Simulation summary

r2SCAN+D3(BJ) predicts that AlSe<sub>2</sub> (space group #1) has an atomic volume of 25 Å^3/atom. PBEsol+U gives infinite-layer LaNiO<sub>2</sub> (at 10 gigapascals) a density of states within about 0.2 eV of the Fermi energy of 0.112 states/eV per atom, a spin polarisation near the Fermi level of 47.86 % and a max. atomic spin moment m<sub>s</sub> of 0.939 Bohr magnetons.